First-principles data

* AgPd3Ca2 in R-3m, V_Ag^× defect, 24-site supercell, all Δμ = 0 relative to the elemental phases: vdW-DF3-opt2 (remark: doubtful: it includes the strain energy of another functional's geometry) formation energy 1.44 eV
* FeK2C4O4 in Fddd, V_K^× defect, 44-site supercell, all Δμ = 0 relative to the elemental phases: DFT (PBEsol) formation energy 3.02 eV
* Hf4CaS8 in R-3m: r2SCAN+rVV10 density of states within about 0.4 eV of the Fermi level 0.308 states/eV per atom
* YSeF in P4/nmm, (100) surface, 11.5 Å film: DFT (PBEsol) electron affinity 3.78 eV
* Pt2Sn2TiSe10 in C2/m, freestanding sheet, 1L nanosheet: r2SCAN+D3(BJ) mean distance to the nearest neighbour 2.558 Å, height between the outermost atoms 3.183 Å, lattice constant a 3.724 Å, lattice constant b 32.19 Å
* Co2LaAsN in Cmcm, (100) face, 5.6 Å slab: r2SCAN+rVV10 surface energy 1.87 J/m²
* SbSe2 in P-3m1, freestanding sheet, 1L nanosheet: vdW-DF2 work function 6.00 eV
* La6In2N in Fm-3m, (111) surface, 5.8 Å film: r2SCAN+SOC calculated band gap 0.00 eV
* In5S8 in I-4m2, V_S^× defect (3-fold site), 26 atoms per supercell: DFT (PBEsol) density of states within about 0.4 eV of the Fermi level 0.098 states/eV per atom
* GaTi2N in R3m: BEEF-vdW (remark: doubtful: it includes the strain energy of another functional's geometry) formation energy -1.13 eV per atom
* LaZr4Se8 in R-3m, Br substituting for Se (3-fold site), 1 in 16: DFT (PBEsol) substitution energy -0.10 eV
* MgIn2VO6 in R3, neutral In vacancy (site 2 of 2), 40-atom cell: r2SCAN meta-GGA (remark: doubtful: the cell's symmetry or starting geometry may have kept it from a lower structure) density of states within about 0.4 eV of the Fermi level 0.114 states/eV per atom, spin polarisation near the Fermi level 73.12 %
* Pb3Mg2S4Se in R-3m: PET-MAD-S 1.6 (machine-learned potential) elastic constant C44 41.56 GPa, Poisson's ratio (Hill average) 0.273, longitudinal speed of sound in a polycrystal 4.093 km/s, transverse speed of sound in a polycrystal 2.289 km/s, elastic Debye temperature 264.9 K
* Sc4FeGa3 in P4/mmm: vdW-DF2 calculated band gap 0.00 eV
* ordered LiBaP0.5Sb0.5 in P-6m2, Sb_P^× defect, 24 atoms per supercell: BLYP calculated widest gap near the Fermi level 0.826 eV, calculated gap between filled and empty levels 0.826 eV
* NbTa6 in R-3: r2SCAN meta-GGA density of states within about 0.4 eV of the Fermi level 1.294 states/eV per atom
* tetragonal CuSrO2: PET-OMAD-S (machine-learned potential) volume 12.9 Å³ per atom
* GdNi4As2 in P42/mnm, (100) surface, 14.4 Å film: r2SCAN meta-GGA work function 4.67 eV
* Al8Mo2Nb in C2/m, (100) face, 9.1 Å slab: r2SCAN meta-GGA calculated band gap 0.00 eV
* Au8Ca3Si3 in P-1, V_Si^× defect (5-fold site), 28 atoms per supercell: DFT (PBEsol) mean outward shift of the defect site's first shell of neighbours 0.099 Å, largest shift of a host atom 0.348 Å
* alpha-Ga2O3, (0001) face, 9.0 Å slab: DFT (PBEsol) ionization potential 6.94 eV
* RhZnYGe2 in I-4m2: HSE06 hybrid DFT (remark: doubtful: it includes the strain energy of another functional's geometry) formation energy -0.77 eV per atom
* MgHfAs2 in R-3m, (11-20) surface, 7.6 Å film: r2SCAN meta-GGA surface energy 1.07 J/m²
* ordered SrPbSTe0.5Se0.5 in Pm: r2SCAN meta-GGA energy of mixing from SrPbSSe and SrPbSTe in the R3m structure 12.55 meV/atom